1. SrSn2Te3 (010) (space group C2/m), thickness t = 20.5 Å: HSE06 hybrid DFT computed E_g (direct) 0.441 eV